Computed values

compound & symmetry & method & result \\
\hline
KNbO$_5$Si & Cm & r2SCAN meta-GGA & V/N 14.2 Å3/atom \\
Br$_{14}$Pb$_3$Sr$_5$Te & Imm2 & HSE06+D3 & calculated VBM–CBM gap 3.02 eV \\
ThPtSn & Pnma & r2SCAN meta-GGA & volumetric mass density 12.90 g/cm³; energy relative to competing phases 135 meV per atom; cohesive energy 5.98 eV/atom; total DOS at the Fermi energy 0.36 per eV per atom \\
Nb$_2$Mo$_2$O$_{11}$ (niobium molybdenum oxide) & C2 & r2SCAN+rVV10 & wavenumber of the softest optical phonon 50 cm⁻¹; highest zone-centre phonon wavenumber with the longitudinal-optical (LO) correction 1000 cm⁻¹ \\